Computed values

| crystal | symmetry | method | remark | formation energy [eV/atom] |
|---|---|---|---|---|
| MgMn2Se2Te | Imm2 | vdW-DF-C09 | not the ground state; doubtful: it includes the strain energy of another functional's geometry | -0.36 |
| hexagonal NaZnP | P-6m2 | PBEsol | - | -0.38 |
| Nb2CP2 | C2/m | vdW-DF-cx | - | -0.61 |
| cubic ordered AgCl0.75Br0.25 | Pm-3m | AM05 | - | -0.31 |
| monoclinic SnHg4Se2Te3 | Cm | PET-MAD-S 1.6 (machine-learned potential) | - | -0.18 |
| tetragonal ordered Sc0.5In0.5N | P4/nmm | r²SCAN | - | -1.04 |
| monoclinic Ca2HfZrSbP3 | Pm | LAK | doubtful: it includes the strain energy of another functional's geometry | -1.19 |
| trigonal EuMn2Bi2 | P-3m1 | PET-OMat-S (machine-learned potential) | not the ground state | -0.01 |
| Mg3ZrTi2N6 | C2/m | r²SCAN | - | -1.56 |
| cubic Na4AuCl3 | Pm-3m | HSE06 | - | -1.42 |
| HfVSe2Te2 | P2/m | LDA | doubtful | -0.76 |
| monoclinic In4SnO8 | C2/m | HSE06 | - | -1.57 |
| trigonal LaPtI | P-3m1 | MACE-MPA-0+D3(BJ) (machine-learned potential) | - | -1.42 |
| orthorhombic La2RhPd | Amm2 | OFR2 | doubtful: it includes the strain energy of another functional's geometry | -0.78 |
| tetragonal YPd6Si | P4/mmm | r²SCAN | - | -0.63 |
| orthorhombic CaMgY4O8 | Amm2 | PBEsol | - | -3.28 |